Computed values

| Compound | System | Theory | Result |
|---|---|---|---|
| aqueous [Zn(HCO3)(OH)(H2O)3] complex | trigonal bipyramidal, singlet, ligand bound by 1 O, protonated at O; ligand, in any protonation state: carbonate | ωB97M-V/SMD//B3LYP-D4 with no outer waters | Zn–O(ligand) Wiberg bond index 0.15; Zn–hydroxido Wiberg BO 0.25; minimum Zn–water Wiberg bond order 0.08; largest Zn–water Wiberg bond order 0.11 |
| aqueous [Zn(SO3)(H2O)5] | octahedral, singlet, ligand bound by 1 O; ligand, in any protonation state: sulfite | ωB97M-V/SMD//B3LYP-D4 with no outer waters | Zn–O(ligand) Wiberg bond index 0.18; minimum Zn–water Wiberg bond order 0.10; largest Zn–water Wiberg bond order 0.11 |